Computed values

compound	symmetry	method	remark	enthalpy of mixing ΔH_mix from the P-6m2 end members Sr2Br3I and Sr2Cl3I [meV per atom]
Sr2BrCl2I	P-6m2, No. 187	r²SCAN	doubtful: the cell and its end members may not have kept one structure	-0.535